Computed values

compound & space group & case & functional & remark & result \\
\hline
PbZrO3 & Pbam & W on Pb's site, on the 4h site with 8 O neighbours at a mean 2.73 Å & r2SCAN with HSE06 band edges & - & no-phonon line energy for hole trapping by the defect in charge state +2 2.31 eV; Franck–Condon shift for hole capture at charge +2 1.07 eV; mean phonon energy ħω for hole capture at q = +2 59 meV; classical barrier for nonradiative hole capture in charge state +2 0.36 eV; luminescence band width at 300 K for capture of a hole by the defect with charge +2 0.66 eV \\
α-quartz GeO2 & P3121 & Gd on Ge's site & DD-RSH-CAM & this method missed its lab check on levels & E$_{ZPL}$ (electron capture, initial charge 0) 4.62 eV; E$_{rel}$ (e⁻ capture at q = 0) 1.67 eV; avg. phonon energy (e⁻ capture at q = 0) 58 meV; lower limit on the Huang–Rhys factor for electron capture by a center of charge 0 28.7; classical barrier for nonradiative electron capture in the 0 charge state 1.31 eV; PL band maximum ħω_max for radiative capture of a CBM electron in charge state 0 2.95 eV \\
ZrSiO4 & I41/amd & Mo on Zr's site & HSE & - & E$_{ZPL}$ (electron capture, initial charge +1) 3.54 eV; E$_{rel}$ (e⁻ capture at q = +1) 1.62 eV; avg. phonon energy (e⁻ capture at q = +1) 64 meV; lower limit on the Huang–Rhys factor for electron capture by a center of charge +1 25.2; classical barrier for nonradiative electron capture in the +1 charge state 0.57 eV; PL band maximum ħω_max for radiative capture of a CBM electron in charge state +1 1.92 eV \\
ordered ZnSe$_{0.25}$S$_{0.75}$ & P$\bar{4}$3m & As$_{i}$ center, alloy with ordered site occupancies & r2SCAN with HSE06 band edges & a lower state may be missing & E$_{ZPL}$ (electron capture, initial charge +1) 1.74 eV; E$_{rel}$ (e⁻ capture at q = +1) 1.74 eV \\
2H-molybdenum ditelluride & P6$_3$/mmc & Pt$_{Mo}$ center & DD-RSH-CAM & - & no-phonon line energy for hole trapping by the defect in charge state -1 0.75 eV; Franck–Condon shift for hole capture at charge -1 0.17 eV; mean phonon energy ħω for hole capture at q = -1 12 meV; lower limit of the Huang-Rhys parameter for hole capture at q = -1 14.1; classical barrier for nonradiative hole capture in charge state -1 0.51 eV; peak emission energy E$_{em}$ for hole capture at charge -1 (if radiative) 0.58 eV \\
PZT 50/50 (Pb$_2$ZrTiO$_6$) & R3m & Ir$_{Ti}$ center & HSE & - & E$_{ZPL}$ (electron capture, initial charge 0) 2.17 eV; E$_{rel}$ (e⁻ capture at q = 0) 0.75 eV; avg. phonon energy (e⁻ capture at q = 0) 77 meV; classical barrier for nonradiative electron capture in the 0 charge state 0.67 eV; PL band maximum ħω_max for radiative capture of a CBM electron in charge state 0 1.42 eV; 300 K emission peak width (FWHM) for capture of a CBM electron by the 0 charge state 0.60 eV \\
ordered Ga$_{0.25}$Al$_{0.75}$P & P$\bar{4}$3m & Au$_{Ga}$ center, alloy with ordered site occupancies & HSE & - & no-phonon line energy for hole trapping by the defect in charge state -2 1.34 eV; Franck–Condon shift for hole capture at charge -2 0.19 eV; mean phonon energy ħω for hole capture at q = -2 38 meV; lower limit of the Huang-Rhys parameter for hole capture at q = -2 5.1; classical barrier for nonradiative hole capture in charge state -2 1.71 eV; peak emission energy E$_{em}$ for hole capture at charge -2 (if radiative) 1.15 eV \\
indium gallium zinc oxide (ZnInGaO$_4$) & R3m & K$_{In}$ center & DD-RSH-CAM & - & E$_{ZPL}$ (electron capture, initial charge 0) 2.34 eV; E$_{rel}$ (e⁻ capture at q = 0) 1.23 eV; avg. phonon energy (e⁻ capture at q = 0) 43 meV; lower limit on the Huang–Rhys factor for electron capture by a center of charge 0 28.4; classical barrier for nonradiative electron capture in the 0 charge state 0.25 eV; PL band maximum ħω_max for radiative capture of a CBM electron in charge state 0 1.11 eV \\